We ran GGA-PBEsol on a random distribution of interstitial oxygen in aluminum (Al) (space group Fm-3m, #225) (5.8 for every 100 atomic sites of the perfect crystal) and found that its volumetric mass density is 2.78 g/cm^3 and its (V − V_perfect)/V_perfect at equal number of lattice sites (uncertainty ≥ 0.5 pp) is 2.8 %. We ran r2SCAN+rVV10 on CF2 adsorbate on the (110) face of chlorinated rutile TiO2, 2.6 terminal Cl/nm² and 2.6 bridging Cl/nm² (coverage 0.87 × 10¹⁴ cm⁻², molecular state) (remark: not checked against measurements; the gap nearly closes, so it's sensitive to the cell and method; depends on the slab's thickness; a bond of the surface opens) and found that its adsorption energy, negative when adsorption is favourable is -1.53 eV.